DFT-r2SCAN predicts that C4TaZr3 (space group Pm-3m) has an E_f of -0.9 eV atom⁻¹.
HSE06+D3 gives FO3PSn (space group P21/c) an E_f of -2.2 eV atom⁻¹.